Calculated properties

* InP, He interstitial (He$_\text{i}$), lowest-energy structure on the migration pathway: PBEsol (remark: a rival form or path lies close; the same calculation in r2SCAN missed its lab check) principal value of the isotropic elastic dipole tensor, P, for q = 0 (positive = expansive) 1.6 eV